First-principles data

- LaAg4Ga2 (space group Cmmm): r²SCAN interband contribution to ε2 at 3 eV 6.5, interband contribution to ε2 at 5 eV 7.3
- C10H24Cl4CuN4S2 (space group P-1, triclinic): r2SCAN+rVV10 magnetization M 0.00 Bohr magnetons per atom
- InZr (space group P4/mmm, tetragonal): r²SCAN interband ε2 averaged over 800–2500 nm 17
- GeHfO5Sr (space group C2/c, monoclinic): r²SCAN shear modulus 49.3 GPa, elastic modulus (E) 129 GPa, Poisson ratio 0.31, density 6.22 g cm⁻³, bulk modulus of elasticity 107 GPa, AU 3.6
- B2CaNi5 (space group Immm, orthorhombic): r²SCAN (remark: metallic, and in good metals electrons carry most of the heat) K/μ 2.03, vl 6.39 km s⁻¹, S-wave velocity VS 3.48 km s⁻¹, vm 3.88 km s⁻¹, ΘD 519 K, glass limit of κ_lat 1.5 W/(m·K)
- Cl4MgRb2 (space group I4/mmm, tetragonal): r2SCAN+rVV10 shortest Mg–Cl distance 2.47 Å, shortest Rb–Cl distance 3.24 Å
- Pd8Ge2Si (space group C2/m): r²SCAN mean Bader atomic volume of palladium 16.1 Å^3, mean Bader atomic volume of germanium 12.4 Å^3, mean Bader atomic volume of silicon 10.3 Å^3
- Ir2SnU2 (space group P4/mbm, tetragonal): r²SCAN partial DOS of U 6d states at EF per eV and U atom 0.54, partial DOS of U 5f states at EF per eV and U atom 2.17, partial DOS of Ir 5d states at EF per eV and Ir atom 0.33, partial DOS of Sn 5s states at EF per eV and Sn atom 0.034, partial DOS of Sn 5p states at EF per eV and Sn atom 0.27